{"formula": "Hf2Ta2NbC5", "sg": "I4/mmm", "case": "(110) surface, 9.0 Å film", "xc": "r2SCAN+D3(BJ)-ATM", "density of states within about 0.2 eV of the Fermi level [states/eV per atom]": 0.195}
{"formula": "K2LaReN4", "sg": "I-4", "xc": "optPBE-vdW", "calculated band gap [eV]": 2.0}
{"formula": "Bi2TiO5", "sg": "Cmc21", "case": "P substituting for O (1-fold site), 1 in 20", "xc": "DFT-HSE06", "substitution energy [eV]": 5.5}
{"formula": "Nb₂CN", "sg": "Imm2", "xc": "DFT-r2SCAN", "density of states within about 0.4 eV of the Fermi level [states/eV per atom]": 0.487, "shear modulus (Hill average) [GPa]": 176.8, "Young's modulus (Hill average) [GPa]": 444.0, "energy of mixing from NbN and NbC in the P-6m2 structure [meV/atom]": -31.10, "Poisson's ratio (Hill average)": 0.256, "longitudinal speed of sound in a polycrystal [km/s]": 8.275}
{"formula": "WMoCu2Al8", "sg": "P312", "case": "neutral Mo-on-Cu antisite (next to 9 Al and 3 W), 36-atom cell, from the pure elements", "xc": "r2SCAN+SOC", "remark": "doubtful: it includes the strain energy of another functional's geometry", "formation energy [eV]": -1.6}
{"formula": "SnPd₅Ge", "sg": "P4/mmm", "case": "neutral palladium-site vacancy (11-fold site), 28-atom supercell", "xc": "r2SCAN+D3(BJ)-ATM", "density of states within about 0.4 eV of the Fermi level [states/eV per atom]": 0.234}
{"formula": "PbZnSeTe", "sg": "P3m1", "case": "sheet, 3 layers", "xc": "rVV10", "remark": "doubtful: the gap is so narrow that the bands may be inverted", "electron effective mass [electron masses]": 0.21}
{"formula": "PtRb₂C₄N₄", "sg": "C2/c", "case": "substitutional boron on the carbon site (site 2 of 2), 1-in-16 replacement", "xc": "DFT-HSE06", "calculated widest gap near the Fermi level [eV]": 1.881, "calculated gap between filled and empty levels [eV]": 1.767, "net spin moment of the cell [μB]": 1, "largest spin moment on one atom [μB]": 0.386}
{"formula": "Co₂NiSe₄", "sg": "C2/m", "case": "(010) slab, d_slab = 7.1 Å", "xc": "DFT-r2SCAN", "density of states within about 0.2 eV of the Fermi level [states/eV per atom]": 0.659}
{"formula": "MoAl₂O₆", "sg": "P4₂/mnm", "case": "(100) slab, d_slab = 6.7 Å", "xc": "HSE12s", "electron affinity [eV]": 6.4}
{"formula": "ZnAu₂Ca₂", "sg": "P4/mbm", "case": "(100) slab, d_slab = 7.3 Å", "xc": "DFT-r2SCAN", "mean distance to the nearest neighbour [Å]": 2.799, "distance between the film's outermost nuclei [Å]": 6.211, "shortest distance between two atoms [Å]": 2.672}
{"formula": "Al₅CuCo₄", "sg": "P4/mmm", "case": "(101) slab, d_slab = 11.1 Å", "xc": "DFT-r2SCAN", "density of states within about 0.2 eV of the Fermi level [states/eV per atom]": 0.316, "spin polarisation near the Fermi level [%]": 10.16, "largest spin moment on one atom [μB]": 1.753}